Calculated properties

r²SCAN+rVV10 predicts that a 2-atom W cluster on W(110), with half a layer of O in threefold hollows (2×1) (lowest form found, including any reaction with the surface) (remark: it reacts with the surface, and a lower structure may well be missing) has a d_min(W-W) in the cluster of 2.83 Å, a shortest distance to a surface O atom of 1.83 Å, a net Bader charge of the cluster of 2.09 e, a cluster-projected net spin moment, Hirshfeld scheme of 0.0 Bohr magnetons and an E_adh, frozen free-cluster reference (positive = bound) of 11.29 eV.
HSE06 on r²SCAN geometries predicts that an O atom (bonded to 1 In, 1 Ga and 1 Zn; 3.30 Å from the defect) at an O vacancy holding one H (charge -1; as H on metal; the missing O was bonded to 3 In; nearest metals In at 2.0 Å, In at 2.2 Å, In at 2.3 Å, Ga at 3.2 Å and Zn at 3.6 Å) in low-density a-InGaZnO4 (ρ = 4.75 g/cm³) (remark: such values missed their lab check; a learned potential made the glass; it may ionize in a larger cell; metals trap two of the electrons, and in HSE06 such forms are almost never as stable as charge +1) has a ¹⁷O quadrupole coupling C_Q (eQV_zz/h) of 4.08 MHz.
r2SCAN meta-GGA gives an O atom (neighbours In at 2.12 Å (which has 5 O), In at 2.15 Å (6 O), In at 2.31 Å (5 O), In at 2.33 Å (5 O); 2.76 Å from the defect) at an O vacancy holding one H (charge +1; as H on metal; the missing O was bonded to 3 In and 1 Ga; nearest metals In at 2.0 Å, In at 2.2 Å, In at 2.3 Å, Ga at 2.9 Å and In at 3.7 Å) in amorphous InGaO_x (In/Ga = 3/1) (remark: such values missed their lab check; a learned potential made the glass) a ¹⁷O quadrupole coupling C_Q (eQV_zz/h) of 2.64 MHz and a quadrupolar asymmetry parameter η_Q of 0.63.
r²SCAN+rVV10 predicts that an Al atom (bonded to 3 Cl, and to 3 Ru of the surface) of intact adsorbed AlCl3 on bare Ru(0001) (coverage 0.99 per nm²) (remark: at best metastable, as a reacted form is lower) has a length of the shortest aluminum–chlorine bond of 2.11 Å, a max. Al-Cl bond distance of 2.28 Å, a d_min(Al_ads–Ru_surf) of 2.49 Å, a max. Al-Ru bond length (adsorbate-substrate) of 2.93 Å and a height above the topmost non-hydrogen atom of the adsorbate-free surface of 2.2 Å.
r²SCAN+rVV10 gives the etch step (*Si)3SiH + Br2(g) → (*Si)3SiBr + HBr(g) (Br2 replacing H) on mono-H-terminated Si(111), one H per top-layer Si (1.15 nm² cell) a ZPE correction to E_ads before reaction of 0.01 eV.
r²SCAN+rVV10 predicts that adsorbed C2H6 on β-Si3N4(0001) with surface densities of 6.0 nm⁻² OH and 6.0 nm⁻² NH (coverage 0.67 per nm², intact) (remark: the surface is metastable, as it has a lower form) has a closest nonbonded H···H contact between adsorbate and surface of 2.25 Å, a largest C-H bond length change, adsorbed minus free molecule of 0.004 Å and a maximum adsorption-induced C–C bond length change of -0.001 Å.
rev-vdW-DF2 gives Al(C2H5)Cl(ads) → Al(C2H5)(ads) + Cl(ads) on NiAl(110) with mixed Al/Ni termination (remark: this method puts whole depositions too far uphill) a reaction energy for separately adsorbed reactants and products of 0.43 eV.
rev-vdW-DF2//r²SCAN+rVV10 predicts that WF6 adsorbed on a full inhibitor layer of acetic acid (bound by AcOH + OH* → C2H3O2* + H2O; 5.4 per nm²) on amorphous Al2O3 with 7.2 OH per nm² (1.11 nm² cell) (remark: not checked against measurements; one patch of a glass that a learned potential made; the reference layer relaxed to a lower form; the slab has a lower form) has a molecular ΔE_ads (negative for binding) of -0.28 eV.
r²SCAN + Boltzmann transport with a constant relaxation time predicts that α-gold monoselenide (r2SCAN structure, axes b < c < a) (remark: this method missed its lab check on Hall coefficients for a constant mean free path; without dispersion, so weakly bound layers or chains may lie too far apart; a component's sign depends on the scattering that is assumed; so anisotropic that a polycrystal's value can lie far from the mean; numerically unsure, as it hardly conducts in one direction) has a direction-averaged ordinary low-field Hall coefficient R_H at 295 K (negative for electrons) of -22.0 ×10⁻¹⁰ m³/C.
ωB97X-D3(BJ) predicts that gaseous GaMe3(OMe2)⁺ (doublet, cation of: (dimethyl ether)trimethylgallium) has a highest Hirshfeld-integrated spin density on a single methyl ligand of 0.77 and a Hirshfeld spin population on the dimethyl ether ligand of 0.01.
r2SCAN meta-GGA predicts that interstitial O near the SiO2/Si(110) interface (7.9 Å into the Si from interface 1, bonded to 2 Si at charge 0) (remark: one site in one model; shallow levels aren't counted) has a charge state of lowest formation energy over the whole Si band gap of 0.00 e.
DD-PBE0 on HSE06 geometries gives P on N's site next to interstitial F in wurtzite GaN in P63mc (charge 0, spin 1/2, about Cs symmetry, nucleus: Ga with 3 N at 1.92 to 1.95 Å, 1 F at 2.11 Å and 1 P at 2.35 Å, 2.35 Å from the atom with the most spin) (remark: this charge is never the stable one; the isotropic part lacks core polarization) a gallium-69 contact hyperfine constant of 17.6 MHz and an anisotropic part (A∥ − a_iso)/2 of the ⁶⁹Ga hyperfine interaction of 20.9 MHz.
GGA-PBEsol gives rutile-type TiO2 with 1 Al on the Ti sublattice and 1 F on the O sublattice per 8-formula-unit cell (lowest arrangement found, stress-free, space group Cm, the ideal rutile cell's axes a ≤ b) (remark: not checked against measurements; undoped rutile TiO2 comes out much too soft; includes local shifts around the defects) an average polar displacement of Ti along a of 0.015 Å, a polar displacement parallel to b averaged over titanium sites of 0.015 Å and an average c-axis polar displacement of titanium atoms of 0.057 Å.
r²SCAN+rVV10//rev-vdW-DF2 gives the loss of one H atom from adsorbed IrHCl2 to the Ir(111) surface, leaving IrCl2* and H* (remark: the same calculation in rev-vdW-DF2 missed its lab check) an activation energy (E_a) relative to the adsorbed reactant state of 0.38 eV.
HSE06 hybrid DFT predicts that hafnium-doped wurtzite AlN (18.8% of the cation sites) with 6.25% compensating cation vacancies (stress-free, one quasi-random Al36Hf9N48 cell) (remark: this method missed its lab check) has a theoretical bandgap (counting any defect levels) of 3.75 eV.
LDA + Landauer transport predicts that Co substituting for Si at the (112)[1-10] symmetric tilt grain boundary in C11b MoSi2 (1.22 solute atoms per nm²) (remark: the same calculation in r2SCAN missed its lab check on pure metals' clean boundaries; what a magnetic solute adds depends strongly on the functional; the functionals differ on the solute's moment; may not be converged; sensitive to the cell, as the crystal has few channels; its magnetic state is unsure) has a specific resistance for spin-up electrons of 87.4 fΩ m² and a specific resistance of the spin-down channel of 61.0 fΩ m².
r2SCAN meta-GGA gives Zr2Ag in I4/mmm (r2SCAN structure) an areal ballistic conductance for transport normal to the (001) plane of 0.452 ×10¹⁵ S/m², an areal ballistic conductance for transport normal to the (100) plane of 0.441 ×10¹⁵ S/m², an areal ballistic conductance for transport normal to the (110) plane of 0.417 ×10¹⁵ S/m², an areal ballistic conductance for transport normal to the (101) plane of 0.437 ×10¹⁵ S/m² and an areal ballistic conductance for transport normal to the (111) plane of 0.422 ×10¹⁵ S/m².
transition-state theory with Eckart tunneling on r²SCAN-D4//ωB97X-D3(BJ) predicts that the gas-phase reaction Si(OCH3)3(CH2CH2CH3) + cyclo[NHSiH2NHSiH2] → Si(OCH3)2(CH2CH2CH3)(cyclo[NSiH2NHSiH2]) + CH3OH (second reactant: a molecular model of a silazane ring of two Si; surface modeled: silicon nitride) (remark: not checked against measurements; a structure keeps a stray imaginary mode) has a log₁₀[k_∞(100 °C)/(cm³ molec⁻¹ s⁻¹)] of -32.0, a log₁₀[k_∞(200 °C)/(cm³ molec⁻¹ s⁻¹)] of -28.8, a log₁₀[k_∞(300 °C)/(cm³ molec⁻¹ s⁻¹)] of -26.6 and a log₁₀[k_∞(400 °C)/(cm³ molec⁻¹ s⁻¹)] of -25.0.
PBEsol on HSE06 geometries predicts that interstitial H (charge +1; 4.9 Å into the Al0.25Ga0.75N from the interface at the N face (000-1) of GaN; nearest its centre are H at 0.0 Å, N at 1.0 Å and Ga at 1.9 Å) in a stack of fully strained Al0.25Ga0.75N on (0001) GaN (remark: atoms' shifts narrowly missed their lab check; one small model of the interface; the alloy is an ordered stand-in) has a defect-induced initial-state ΔE_B(N 1s) for one atom at a distance of 1.0 Å from the defect center of 0.73 eV, a defect-induced initial-state ΔE_B(Ga 2p) for one atom at a distance of 1.9 Å from the defect center of 1.16 eV, a defect-induced initial-state ΔE_B(Al 2p) for one atom at a distance of 2.4 Å from the defect center of 0.32 eV, an initial-state contribution to the defect-induced Ga 2p binding-energy shift ΔE_B, averaged over 2 atoms at a distance of 2.4 Å from the defect center of 0.37 eV, an initial-state contribution to the defect-induced N 1s binding-energy shift ΔE_B, averaged over 3 atoms at a distance of 2.7 Å from the defect center of 0.59 eV and an initial-state contribution to the defect-induced N 1s binding-energy shift ΔE_B, averaged over 3 atoms at a distance of 3.2 Å from the defect center of 0.30 eV.
PW6B95-D3(BJ)//ωB97X-D3(BJ) gives the gas-phase reaction HfCpCl3 + cyclo[CH2SiH2CH2SiH2] → Hf(CH2SiH2CH2SiH2(cyclo[CHCHCHCHCH]))Cl3 (second reactant: a molecular model of a carbosilane ring of two Si; surface modeled: a low-k organosilicate) (remark: not checked against measurements; another of the model's groups binds in the highest saddle, which may lie too low) an activation enthalpy ΔH‡ at 298 K for the singlet pathway from isolated reactants of 194.5 kJ/mol.
HSE06 hybrid DFT predicts that the Σ13 (320)[001] symmetric tilt grain boundary in rock-salt MgO (remark: not checked against measurements) has a work of separation of 1.38 J m-2.
HSE06 on r²SCAN geometries gives a Ga atom (neighbours O at 1.87, 1.92 and 1.94 Å; nearest metal Ga at 2.88 Å; 1.91 Å from the defect) with the most spin in its sphere at an O vacancy (charge +1; the missing O was bonded to 2 Ga; nearest metals Ga at 1.7 Å, Ga at 1.9 Å, Ga at 3.0 Å, Ga at 3.5 Å and Ga at 3.6 Å) in glassy Ga2O3 (remark: a learned potential made the glass; this form is never the stable one in HSE06) a N_s↑ − N_s↓ in the atom's PAW sphere of 0.156 electrons, a p-electron spin moment of the atom within its PAW sphere of 0.122 electrons and a d-orbital spin population in the atom's PAW sphere of 0.004 electrons.
r²SCAN+rVV10 predicts that an unsupported ultrathin film of rutile-phase GeO2 (P42/mnm) consisting of 8 cation planes parallel to (100) (bare) (remark: not checked against measurements; the k-mesh can miss a band edge) has an E_vac − E_CBM(bulk) averaged over both faces of 6.18 eV.
r²SCAN + transition-state theory predicts that an O vacancy in amorphous In-Ga oxide (In:Ga = 1:5) (180-atom sample no. 5) (remark: a learned potential made the glass; not checked against measurements) has a log10 defect diffusivity (cm²/s), 100 °C, E_F at conduction band minimum, trapping at q = 0 of -20.3, a log10 defect diffusivity (cm²/s), 200 °C, E_F at conduction band minimum, trapping at q = 0 of -16.4, a log10 defect diffusivity (cm²/s), 300 °C, E_F at conduction band minimum, trapping at q = 0 of -13.8 and a log10 defect diffusivity (cm²/s), 400 °C, E_F at conduction band minimum, trapping at q = 0 of -12.0.